Q: What does r²SCAN give for ScY$_{3}$S$_{6}$ (R-3)?
A: The elastic stiffness constant C$_{15}$ is 4.5 GPa.

Q: What does r2SCAN+U+rVV10 give for C$_{3}$H$_{7}$NNiO$_{7}$ (P2$_{1}$2$_{1}$2$_{1}$)?
A: The electron band mass is 11.00 m_e.

Task: estimate the r2SCAN+rVV10 result for Cs$_{2}$Hg$_{2}$I$_{4}$Br$_{2}$·H$_{2}$O (Pc).
Answer: n(Cs 5p) per atom summed over filled states 6.0, mean energy of the filled cesium 5p states measured from the valence band edge -6.93 eV, n(Hg 5d) per atom summed over filled states 10, mean energy of the filled mercury 5d states measured from the valence band edge -5.83 eV, n(O 2p) per atom summed over filled states 5.0 and mean energy of the filled oxygen 2p states measured from the valence band edge -4.35 eV

Q: What does r²SCAN give for AuPd$_{2}$Ca$_{6}$N (P2$_{1}$/c)?
A: The 3d-projected local density of states at the Fermi level per eV per calcium atom is 0.34, the 4d-projected local density of states at the Fermi level per eV per palladium atom is 0.071, the 5d-projected local density of states at the Fermi level per eV per gold atom is 0.025 and the 2p-projected local density of states at the Fermi level per eV per nitrogen atom is 0.19.